DFT results

crystal  symmetry  system  functional  remark  result
Ag3Pd  Pm-3m, cubic  -  r2SCAN+D3(BJ)  doubtful  density of states within about 0.2 eV of the Fermi level 0.244 states/eV per atom; mean Fermi velocity 9.929 10⁵ m/s
Al5PAs4  I-4m2  -  PET-OMAD-S (machine-learned potential)  -  energy of formation -0.46 eV per atom
NbSi2  Cmcm  +2.4% biaxial strain in the (001) plane, other dimensions held  PBEsol  -  density of states within about 0.2 eV of the Fermi level 0.440 states/eV per atom; energy relative to the unstrained cell 17.97 meV/atom; mean in-plane stress, positive in tension 7.737 GPa
BaLaNO  R3m, rhombohedral  biaxially strained by +1.5% in the (10-10) plane  PBEsol  -  energy relative to the unstrained cell 1.828 meV/atom; mean in-plane stress, positive in tension 1.587 GPa
Pb5ZnSe6  C2/m  -  PBEsol  -  volume 26.7 Å³ per atom
ordered Zr0.5Ti0.25Hf0.25O2  Imm2, orthorhombic  -  HSE06  -  density 6.168 g/cm³; mean distance to the nearest neighbour 2.011 Å; lattice constant a 6.754 Å; lattice constant b 6.757 Å; lattice constant c 6.333 Å; mean distance from the Hf site to its 6 nearest neighbours 2.073 Å
Ag2CuGeTe4  I-42m, tetragonal  -  r2SCAN  -  density 6.106 g/cm³; mean distance to the nearest neighbour 2.622 Å; lattice constant a 5.991 Å; lattice constant c 13.06 Å; mean distance from the Cu site to its 4 nearest neighbours 2.566 Å
RhCu2Al  P4mm, tetragonal  -  HSE06  -  theoretical band gap 0.00 eV
Ti2CoRuPt2Al2  C222  -  PBEsol  -  bulk modulus 211 GPa
La2InGe  Amm2, orthorhombic  -  r2SCAN  -  electron-phonon coupling constant λ 0.568; electrons' mean free path at 300 K 2.170 nm
InGa2Al3As4Sb2  Cm, monoclinic  uniaxial [100] strain of -3%  PBEsol+D3(BJ)  doubtful: the gap is so narrow that the bands may be crossed or inverted  theoretical band gap 0.09 eV
ordered MgSnS0.5Se1.5  Pmm2, orthorhombic  -  r2SCAN  -  lowest optical phonon at the zone centre (negative if imaginary) -99.92 cm⁻¹